Computed values

compound	symmetry	functional	absorption of a small sphere in water (400 to 700 nm) [μm²/μm³]	absorption of a small sphere in water (700 to 1350 nm) [μm²/μm³]
CaPtAuIn₂	P4/nmm	r2SCAN meta-GGA	32	3.8